Computed values

Within r2SCAN, Cs2AgInCl4F2 in #139 (remark: doubtful: the cell and its end members may not have kept one structure) is found to have an enthalpy of mixing ΔH_mix from the Fm-3m end members Cs2AgInCl6 and Cs2AgInF6 of 30.56 meV per atom.